Calculated properties

1. TiV2RuO6 in R3, +1% biaxial strain in the (0001) plane: DFT-PBEsol a 4.931 angstrom, unit-cell edge length c 14.24 angstrom, density 5.763 g/cc, mean nearest-neighbor separation 1.957 angstrom, shortest center-to-vertex distance in the Ti coordination polyhedron 1.928 angstrom, maximum first-shell bond length around titanium 2.066 angstrom
2. rutile SnO₂ in P4₂/mnm, #136, TiO2 (rutile) type input geometry: DFT-PBE a 4.827 angstrom, unit-cell edge length c 3.238 angstrom, density 6.633 g/cc, mean nearest-neighbor separation 2.089 angstrom, minimum distance from Sn to any other atom 2.089 angstrom; vs experimental value: a = 4.73, c = 3.18 Å (cassiterite), density = 6.9 g/cm³ (tetragonal)
3. ZrTi₂TaSi₈ in Pmm2, #25: DFT-r2SCAN a 3.572 angstrom, b lattice parameter 3.601 angstrom, unit-cell edge length c 13.96 angstrom, density 5.480 g/cc, mean nearest-neighbor separation 2.517 angstrom
4. WMoGe2Si2 in C2/m, +1.5% biaxial strain in the (010) plane: DFT-PBEsol a 8.752 angstrom, b lattice parameter 3.229 angstrom, unit-cell edge length c 6.608 angstrom, density 9.231 g/cc, mean nearest-neighbor separation 2.651 angstrom, shortest center-to-vertex distance in the Mo coordination polyhedron 2.677 angstrom
5. LaHO2 in P21/m, -3% biaxial strain in the (001) plane: DFT-r2SCAN a 4.309 angstrom, b lattice parameter 3.817 angstrom, unit-cell edge length c 6.531 angstrom, density 5.532 g/cc, mean nearest-neighbor separation 1.666 angstrom, shortest center-to-vertex distance in the H coordination polyhedron 0.966 angstrom; vs experimental value: unstrained LaHO2 (monoclinic, P21/m): density = 5360 kg/m³
6. ordered In₀.₄Ga₀.₆Sb in Imm2, #44, [100] axis strained uniaxially by -3.6%: DFT-r2SCAN a 4.296 angstrom, b lattice parameter 22.36 angstrom, unit-cell edge length c 6.389 angstrom, density 5.667 g/cc, mean nearest-neighbor separation 2.679 angstrom, shortest center-to-vertex distance in the Ga coordination polyhedron 2.651 angstrom
7. ZrMoC2 in P4/mmm, +0.75% biaxial strain in the (001) plane: DFT-r2SCAN a 3.236 angstrom, unit-cell edge length c 4.478 angstrom, density 7.480 g/cc, mean nearest-neighbor separation 2.239 angstrom, shortest center-to-vertex distance in the C coordination polyhedron 2.239 angstrom, maximum first-shell bond length around carbon 2.288 angstrom
8. ordered CdS₀.₂₅Se₀.₂₅Te₀.₅ in Pm, #6: DFT-PBE a 7.318 angstrom, b lattice parameter 4.470 angstrom, unit-cell edge length c 7.741 angstrom, density 5.350 g/cc, mean nearest-neighbor separation 2.668 angstrom, ∠(a, c) of the conventional cell 90.02 degrees
9. EuY₂Pt₃Ge₃ in Imm2, #44: PBE+U a 4.424 angstrom, b lattice parameter 21.56 angstrom, unit-cell edge length c 7.650 angstrom
10. ordered GaSb₀.₂₅As₀.₅P₀.₂₅ in P4̄2m, #111, under biaxial strain of +1% in the (001) plane: DFT-PBE a 5.875 angstrom, unit-cell edge length c 5.745 angstrom, density 4.870 g/cc, mean nearest-neighbor separation 2.487 angstrom, shortest center-to-vertex distance in the As coordination polyhedron 2.517 angstrom, maximum first-shell bond length around arsenic 2.517 angstrom
11. Ga₄B₂N₃P₃ in P3m1, #156: rev-vdW-DF2 a 3.092 angstrom, unit-cell edge length c 19.38 angstrom, density 4.508 g/cc, mean nearest-neighbor separation 1.980 angstrom, shortest center-to-vertex distance in the Ga coordination polyhedron 1.915 angstrom, maximum first-shell bond length around gallium 2.879 angstrom
12. TiVSi in R3m: DFT-PBEsol a 6.879 angstrom, unit-cell edge length c 13.43 angstrom, density 4.593 g/cc, mean nearest-neighbor separation 2.419 angstrom, shortest center-to-vertex distance in the Ti coordination polyhedron 2.437 angstrom, maximum first-shell bond length around titanium 2.787 angstrom
13. TiZr₂NbSi₄ in Pmmm, #47, under biaxial strain of +2.4% in the (001) plane: DFT-PBEsol a 3.808 angstrom, b lattice parameter 4.679 angstrom, unit-cell edge length c 7.421 angstrom, density 5.470 g/cc, mean nearest-neighbor separation 2.627 angstrom, shortest center-to-vertex distance in the Si coordination polyhedron 2.579 angstrom
14. BaHfInSi₂ in Cmmm, #65, external pressure of 0.5 GPa: DFT-PBE a 10.90 angstrom, b lattice parameter 11.47 angstrom, unit-cell edge length c 3.887 angstrom, density 6.653 g/cc, mean nearest-neighbor separation 2.772 angstrom, shortest center-to-vertex distance in the Si coordination polyhedron 2.349 angstrom
15. PtNi₃Ge₂Si₂ in Pm, #6, [001] axis strained uniaxially by +2%: DFT-PBEsol a 5.298 angstrom, b lattice parameter 3.429 angstrom, unit-cell edge length c 5.900 angstrom, density 8.872 g/cc, mean nearest-neighbor separation 2.329 angstrom, shortest center-to-vertex distance in the Ni coordination polyhedron 2.295 angstrom
16. BaAl₂HfO₆ in R32, #155: DFT-r2SCAN a 5.339 angstrom, unit-cell edge length c 13.14 angstrom, density 7.153 g/cc, mean nearest-neighbor separation 1.993 angstrom